Computed values

At the DFT-LDA level, Cd2ZnS2Se (Imm2) (-1.6% biaxial strain in the (010) plane) shows a computed smallest direct gap of 0.754 eV.